Calculated properties

Q: What does PBEsol give for the W-Ta-Mo compound W<sub>2</sub>Ta<sub>5</sub>Mo (#123) (remark: doubtful)?
A: The real refractive index (589 nm) is 2.742.

Task: estimate the r2SCAN result for the (100) surface of tetragonal YOCl (P4/nmm) (3.9 Å film).
Answer: VBM depth below vacuum 7.5 eV

Task: estimate the PBEsol result for a Pb<sub>Mn</sub> center in B2 MnPd (1/16 substitution).
Answer: substitutional energy 0.3 eV

Q: What does SCAN+rVV10 give for a (001) film of Fe4Zn3 (about 10 Å thick ({100} on the underlying cubic axes), with Ag for the outermost Zn)?
A: The theoretical VBM–CBM gap is 0.0 eV.

Q: What does PBEsol give for the Sr-Pd-Ag compound Sr<sub>2</sub>PdAg (#123) (remark: without LO-TO splitting)?
A: The top zone-centre optical mode is 144 1/cm.

Task: estimate the HSEsol result for a (001) slab of KLiO (potassium lithium oxide) (#64) (d<sub>slab</sub> = 12.8 Å).
Answer: theoretical lowest direct band-gap energy E<sub>dir</sub> 3.280 eV

Task: estimate the PBEsol result for KSnH (potassium tin hydride) (#11).
Answer: G<sub>VRH</sub> 9.73 GPa, Hill Young's modulus E<sub>H</sub> 24.18 GPa, Poisson's ratio (Voigt–Reuss–Hill average) 0.242, v<sub>L</sub> (polycrystal) 2.942 km s⁻¹ and polycrystalline shear wave velocity 1.716 km s⁻¹

Q: What does r²SCAN+D3(BJ)-ATM give for a Hg<sub>Na</sub> center in CsNaSe (cesium sodium selenide) (#129) (1/8 substitution)?
A: The substitutional energy is 2.2 eV.